DFT results

Sc5PdAl4 [P4/mmm] by r2SCAN → reflectance (450 nm) 53 %, reflectance (550 nm) 57 %, reflectance (633 nm) 59 %, reflectance (650 nm) 59 %
PtTa$_{4}$Si [P4/mcc, tetragonal] by r2SCAN → reflectance (450 nm) 55 %, reflectance (550 nm) 54 %, reflectance (633 nm) 54 %, reflectance (650 nm) 55 %